Computed values

TaNbIr4 (space group P1) / LDA (remark: doubtful: it includes the strain energy of another functional's geometry) / ΔH<sub>mix</sub> relative to TaIr<sub>2</sub> (C2/m) and NbIr<sub>2</sub> (C2/m) 0.476 meV atom⁻¹